Task: estimate the MACE-MPA-0 (machine-learned potential) result for Ni₆AlZr [P4/mmm].
Answer: formation energy -0.43 eV/atom

Task: estimate the MS2 result for AgBiTe2 [R-3m] (started as P-3m1).
Answer: formation energy -0.15 eV/atom

Task: estimate the MACE-MPA-0 (machine-learned potential) result for Cr₂Zr₃C₂N₃ [R3m].
Answer: formation energy -0.84 eV/atom

Task: estimate the LDA result for W₃TaSe₈ [P-6m2] (remark: doubtful: it includes the strain energy of another functional's geometry).
Answer: formation energy -0.65 eV/atom

Q: What does HSE06 give for AuCo₄Ta [F-43m] (remark: doubtful)?
A: The formation energy is -0.14 eV/atom.

Task: estimate the LDA result for ZrCu₂Te₃ [P2₁/m] (remark: doubtful: it includes the strain energy of another functional's geometry).
Answer: formation energy -0.47 eV/atom

Q: What does GAM give for In5As2Sb3 [Immm] (remark: doubtful: it includes the strain energy of another functional's geometry)?
A: The formation energy is 0.30 eV/atom.

Task: estimate the LAK result for Y₃PSb₂ [P-3m1] (remark: doubtful: it includes the strain energy of another functional's geometry).
Answer: formation energy -1.36 eV/atom

Task: estimate the r2SCAN result for AgAuCu3In [P-3m1] (P-3m1 order with 0% unlike pairs).
Answer: formation energy 0.02 eV/atom

Task: estimate the HSE06 result for SnAu₂MgSe₄ [I-4].
Answer: formation energy -0.45 eV/atom

Q: What does WC give for AuRuF₆ [R-3m] (remark: doubtful: it includes the strain energy of another functional's geometry)?
A: The formation energy is -1.35 eV/atom.

Task: estimate the r2SCAN result for lanthanum scandium oxide [P3m1].
Answer: formation energy -3.65 eV/atom

Q: What does r2SCAN give for MoFeGa [I4mm] (remark: doubtful)?
A: The formation energy is 0.11 eV/atom.

Task: estimate the RPA@r2SCAN result for vanadium(II) oxide [P6₃mc].
Answer: formation energy -1.74 eV/atom
As measured, VO (Fm-3m) has a formation enthalpy of -420 kJ/mol (298 K).

Task: estimate the PET-OMat-S (machine-learned potential) result for InRu₄Sc₅ [P4/mmm].
Answer: formation energy -0.54 eV/atom

Task: estimate the HSE06 result for SnAuNi₂ [Amm2] (remark: doubtful: it includes the strain energy of another functional's geometry).
Answer: formation energy -0.04 eV/atom

Task: estimate the LDA result for MnFe₂ [Cmcm].
Answer: formation energy -0.07 eV/atom

Task: estimate the PBEsol result for Cu₂La₂CSi₂ [C2/m].
Answer: formation energy -0.35 eV/atom

Task: estimate the HSE06 result for ordered CaHf₀.₅Zr₁.₅Ir₂ [C222] (remark: doubtful: it includes the strain energy of another functional's geometry).
Answer: formation energy -0.82 eV/atom

Task: estimate the r2SCAN+SOC result for FrK2AgAu2Bi2 [C2/m] (remark: doubtful: it includes the strain energy of another functional's geometry).
Answer: formation energy -0.39 eV/atom

Q: What does PBEsol give for ordered Hf₀.₅Ti₀.₅CoGe₂ [P4mm]?
A: The formation energy is -0.53 eV/atom.

Q: What does MACE-MPA-0 (machine-learned potential) give for MgZn4S3Se2 [R3m]?
A: The formation energy is -0.89 eV/atom.

Task: estimate the HSE06 result for ordered Cd₀.₂₅Zn₀.₇₅S [P-4m2] (remark: doubtful: it includes the strain energy of another functional's geometry).
Answer: formation energy -0.87 eV/atom

Q: What does LDA give for CoAgCu2Al6 [P3m1]?
A: The formation energy is -0.30 eV/atom.